Calculated properties

Q: What does PBEsol give for the bcc Mo(110) / 15 atomic planes of O-terminated monoclinic MoO2(010) / bcc Mo(110) junction (stack listed bottom to top, 12:3:12 surface unit cells, maximum strain 2.8%, twist between close-packed rows of successive crystals 12° then 12°) (remark: the same calculation in r2SCAN missed its lab check; an idealized interface; a layer is distorted or partly rebuilt)?
A: The Wad of the Mo(bottom)/MoO2 interface is 2.74 J/m².

Task: estimate the PBEsol result for the TaN(111) (B1, N-terminated)/Rh(111) (A1) heterojunction (written bottom/top, 3:4 surface unit cells matched, mismatch strain up to 0.1%, each crystal twisted by 30° from the previous one (close-packed rows)) (remark: the same calculation in r2SCAN missed its lab check; an idealized interface; a layer is distorted or partly rebuilt; counted to the lower form of the bare face).
Answer: work of adhesion (W_adh) between the lower TaN slab and the upper rhodium slab 2.63 J/m²